First-principles data

r2SCAN+D3(BJ)+SOC gives a neutral Ir vacancy (site 1 of 2) in Ir3Rh5 (Pmm2) (32-atom cell, Rh-rich) (remark: doubtful: it includes the strain energy of another functional's geometry) a formation enthalpy of 2.13 eV.